Calculated properties

A-type CoSi2/Si (Cu first, doping 3 × 10²⁰ cm⁻³) by r2SCAN -> depth of the Fermi energy within the bands of the slab itself 0.00 eV, log₁₀(n-type contact resistivity ρ_c) -9.22 Ω cm², log₁₀ ρ_c (p-type) -8.47 Ω cm²